DFT results

r2SCAN gives LaCrS3 in Pnma a cell volume per atom of 19.8 Å3/atom.